hybrid DFT (HSE06) predicts that the (11-20) surface of Co2AgAl in P3m1 (5.4 Å film) has a calculated bandgap of 0.00 eV.